When dissolved Ga in RuSi in Pm-3m (rich limits set by the pure elements or spontaneous vacancies, ignoring other compounds) is calculated with RPBE on r2SCAN geometries (remark: the same calculation in r2SCAN missed its lab check; may not be converged with the cell's size; this route is in doubt), the equilibrium activation energy of diffusion by Ru vacancies, from its most stable site (Ru-rich) is 7.39 eV, the equilibrium activation energy of diffusion by Si vacancies, from its most stable site (Ru-rich) is 1.75 eV, the equilibrium activation energy of diffusion by Ru vacancies, from its most stable site (Si-rich) is 5.97 eV and the equilibrium activation energy of diffusion by Si vacancies, from its most stable site (Si-rich) is 2.22 eV.